{"compound": "LiGa", "space_group": "Fd3̄m, no. 227", "method": "r²SCAN", "density of states within about 0.2 eV of the Fermi level [states/eV per atom]": 0.133}
{"compound": "AuCuIn8", "space_group": "C222", "system": "-4.5% biaxial strain in the (001) plane", "method": "GGA-PBEsol", "remark": "doubtful", "density of states within about 0.2 eV of the Fermi level [states/eV per atom]": 0.424, "energy relative to the unstrained cell [meV/atom]": 27.75}
{"compound": "CaZrPd4Bi2", "space_group": "R-3m", "system": "+0.5% biaxial strain in the (0001) plane", "method": "GGA-PBEsol", "density of states within about 0.2 eV of the Fermi level [states/eV per atom]": 0.257, "energy relative to the unstrained cell [meV/atom]": 0.560, "mean in-plane stress, positive in tension [GPa]": 0.923}
{"compound": "C15 MgZn2", "space_group": "Fd-3m", "system": "-2% biaxial strain in the (001) plane", "method": "GGA-PBE", "density of states within about 0.2 eV of the Fermi level [states/eV per atom]": 0.235, "mean in-plane stress, positive in tension [GPa]": -2.994}